Computed values

HSE06 on r²SCAN geometries gives a Ga atom (bonded to 5 O; 2.68 Å from the defect) at an O vacancy holding two H (charge 0; as two H on metals; the missing O was bonded to 3 Ga; nearest metals Ga at 1.6 Å, Ga at 1.8 Å, Ga at 2.7 Å, Ga at 2.8 Å and Ga at 3.4 Å) in amorphous form of Ga2O3 (remark: such values missed their lab check; a learned potential made the glass) a C_Q(⁷¹Ga) of 45.5 MHz.
a mean-field microkinetic model on optB88-vdW//rev-vdW-DF2 (worse than guessing on published processes) predicts that thermal ALD of Rh on Rh(111) from [RhCl(CO)2]2, then AlH3(N(CH3)3) (doses: 10 Pa for 2 s then 100 Pa for 10 s, with 5 s purges) (remark: this model missed its lab check; the model has no sink for the precursor's carbon, so any that stays limits growth; some by-products' volatility is assumed; saturation is unsure, as dense layers rebuild the surface; the cycles deposit an excess of the co-reactant's metal, off the film's composition, with solid RhAl favoured; the co-reactant alone keeps depositing its own metal; the outcome rests on a by-product's vapour pressure, which is very unsure) has a net Rh growth per cycle at 200 °C of 13 atoms/nm².
rev-vdW-DF2//r²SCAN+rVV10 gives (1-ethyl-1,4-cyclohexadiene)(ethylbenzene)ruthenium adsorbed on methylated amorphous SiO2 (a model of SiOCH), with 2.8 Si-CH3 and 1.4 OH per nm² (1.45 nm² cell) (remark: not checked against measurements; one patch of a glass that a learned potential made; the slab may have a lower form) a non-dissociative adsorption energy (negative if bound) of -0.78 eV.
LDA on r²SCAN+rVV10 geometries gives a free-standing (-111) slab of monoclinic (P21/c) HfO2 with 6 cation layers (adsorbate-free, 1 Be substituted for Hf and 1 O removed per 44 Å² cell, Be one cation layer below the outermost) (remark: not checked against measurements) a solution energy (taking up wurtzite BeO and giving off monoclinic HfO2) of 3.008 eV per Be and an E_vac offset change vs. undoped film (dopant-side face − far face) of -0.03 eV.